First-principles data

HSE06-D3//r2SCAN+rVV10 predicts that Zr(NMe2)4 adsorbed on amorphous HfO2 with 6.7 F per nm² (coverage 0.84 per nm², intact) (remark: not checked against measurements; one small patch, and a learned potential made the glass; the surface is metastable, as it has a lower form) has an E$_{slab}$+ads − E$_{slab}$ − E$_{ads}$,free of -3.00 eV.
ωB97M-V/SMD//B3LYP-D4 predicts that the aqueous oxidation of the Si-H bond of Si(SiH3)2(OH)-H (a cluster model of silicon) by H2O2 with HF (3 further explicit waters, etchant at 1 mol/L, its parts already together, multistep oxidation) (remark: this method missed its lab check) has an electronic energy of the reactant complex relative to the isolated reactants of -34.4 kJ/mol, an electronic energy of TS1 (Si–O bond formation and H transfer) relative to the separated reactants of 20.1 kJ/mol, a relative electronic energy of the adduct intermediate (separated reactants set to zero) of 17.6 kJ/mol, an electronic energy of the second transition state relative to the separated reactants (H-O forms, Si-H breaks, O-O breaks and 3 H transfers) of 71.0 kJ/mol and an E$_{el}$(product complex) − E$_{el}$(separated reactants) of -483.0 kJ/mol.
r2SCAN with half a core hole gives the O atom (of those within 4 Å) whose 1s level changes most at an O vacancy (charge 0) in amorphous In-Zn oxide (In:Zn = 5:1) (remark: such values missed their lab check; a learned potential made the glass; most sites may ionize in a larger cell; some sites aren't minima in HSE06; some sites include a lasting rearrangement of the glass) an E$_{centroid}$ (O K-edge XAS, 528–548 eV, 1 eV broadening, calibrated to expt. ZnO peak, avg. of the 3 sites bonded to 2 In + 2 Zn) of 538.54 eV, a centroid of the O K-edge X-ray absorption spectrum between 528 and 548 eV, broadened by 1 eV, aligned to the experimental peak of ZnO and averaged over the 4 sites where O is coordinated by 3 In of 538.42 eV, an E$_{centroid}$ (O K-edge XAS, 528–548 eV, 1 eV broadening, calibrated to expt. ZnO peak, avg. of the 8 sites bonded to 3 In + 1 Zn) of 538.26 eV, a centroid of the O K-edge X-ray absorption spectrum between 528 and 548 eV, broadened by 1 eV, aligned to the experimental peak of ZnO and averaged over the 4 sites where O is coordinated by 4 In of 538.06 eV, a mean shift of the O K-edge absorption onset relative to the same atom in the defect-free structure (21 sites) of -0.35 eV and a chemical shift of the O K absorption edge onset relative to the same atom with no defect (bottom of the range over 21 sites) of -0.81 eV.
r²SCAN gives Zn-doped Σ7 (321)[-111] symmetric tilt grain boundary in fcc Ir (Ir substitutional site, 0.5 Å off the boundary plane, 1 solute/0.83 nm²) (remark: this method missed its lab check) a segregation energy from substitutional solution in bulk iridium (negative when the solute is bound) of -0.05 eV.
r2SCAN+rVV10 gives oxygen vacancy near the a-Al$_2$O$_3$/a-SiO$_2$ interface (6.1 Å into the amorphous SiO2 from interface 1, total charge 0, reaction: among the atoms of Si-Si + H2O, a step that breaks O-H and forms Si-H) (remark: one path at one site in one model; may include a change elsewhere in the stack; not checked against measurements) an E$_{FS}$ − E(site⁰) − E(H$_2$O, gas) of -4.13 eV.
DD-r2SCAN predicts that Au on Si's site next to B on Si's site in diamond cubic Si (Fd-3m) (in its lowest form at each charge) has a relaxation volume in charge state +1 with the Fermi level at the valence band maximum of -14.6 Å³, a V$_{rel}$ (q = +1, E$_F$ = CBM) of -17.3 Å³, a ∂E^f/∂ε$_{biax}$, (001) plane, tensile ε > 0, q = +1, E$_F$ = VBM of 114 meV/%, a minimum ∂E$_{form}$/∂ε over orientations, uniaxial tension along [110] with lateral relaxation, charge state +1, Fermi level at E$_v$ of 19 meV/% and a maximum strain derivative of the defect formation energy over orientations, uniaxial tension along [110], charge state +1, Fermi level at the VBM of 88 meV/%.
HSE06 gives Cl on O's site next to Ta on Zr's site in monoclinic ZrO2 (P21/c) (charge 0, spin 1, on the O site with 3 Zr at a mean 2.09 Å, about C1 symmetry, nucleus: Zr with 7 O at 2.05 to 2.28 Å, 3.19 Å from the atom with the most spin) (remark: hardly checked against measurements for such a metal; the isotropic part lacks core polarization) a b(⁹¹Zr) (axial hf coupling, A∥ = a + 2b) of -1.00 MHz.
transition-state theory on PBEsol with r2SCAN+rVV10's prefactor predicts that a single Zn adatom at a type-A step edge (square microfacet) of Al(111) (remark: the same calculation in r2SCAN+rVV10 missed its lab check on barriers) has a k$_{edge}$ per path for hopping along the step foot (T = 25 °C) of 8.4e+06 s⁻¹, a k$_{edge}$ per path for hopping along the step foot (T = 100 °C) of 1.2e+08 s⁻¹, a k$_{edge}$ per path for hopping along the step foot (T = 250 °C) of 2.3e+09 s⁻¹ and a k$_{edge}$ per path for hopping along the step foot (T = 400 °C) of 1.2e+10 s⁻¹.
r2SCAN ΔSCF on r2SCAN+rVV10 geometries gives a C atom (in C5MoO5; bonded to O and Mo, and to Pd of the surface; one of 3 alike) of reacted Mo(CO)6 (split into C5MoO5 (on Pd) and CO (on Pd)) on pristine Pd(111) (adsorption density 0.95 nm⁻²) (remark: its lab check passed, but had no case like this; other products may be lower) a binding energy of the C 1s photoemission line (zero at the Fermi level, calibrated using one measured line) of 285.34 eV.
HSE06 on r2SCAN geometries gives an In atom (bonded to 5 O; 3.09 Å from the defect) at an O vacancy with one H 2.8 Å away (charge -1; as H on metal; the missing O was bonded to 4 In; the metals nearest to the vacant site are In at 1.8 Å, In at 2.1 Å, In at 2.1 Å, In at 2.6 Å and In at 3.7 Å) in amorphous In$_2$O$_3$ (remark: such values missed their lab check, which had only other elements; a learned potential made the glass; it may ionize in a larger cell; metals trap two of the electrons, and in HSE06 such forms are almost never as stable as charge +1) a nuclear quadrupole interaction constant C_Q(¹¹⁵In) of 367 MHz.
HISS gives a Ga dangling bond with three N back-bonds plus an added Br atom near the interface between SiO$_2$ and the polar faces of GaN (0.7 Å deep in GaN, interface 1, Ga-face (0001) GaN/SiO$_2$) (remark: one site in one model; the site was built around H, so may be tight; a lower structure may be missing; the passivant also bonds to other atoms; not checked against measurements) a Br binding energy E$_b$ (free-atom reference, E$_F$ at the GaN VBM, positive = bound) of 1.46 eV.
LC-ωPBE-D3(BJ)/SMD//B3LYP-D4 gives the aqueous cleavage of the Ge-Si bond of Ge(OH)-Si at a corner of a ten-atom cage cut from silicon and capped with H, as on a (111) face, with Si elsewhere (a cluster model of SiGe) by HF (microsolvated by 3 additional H2O, c(etchant) = 1 mol/L, direct path without an adduct) (remark: this method missed its lab check) a Gibbs free energy of association of the separated reactants into the reactant complex at 25 °C of 16.1 kJ/mol, a free energy of activation for Ge–F bond formation with Ge–Si bond cleavage and 4 hydrogen transfers at 25 °C, measured from the isolated reactants of 171.8 kJ/mol and a Gibbs energy ΔG of the post-reactive complex relative to the reactants at infinite separation (25 °C) of 20.3 kJ/mol.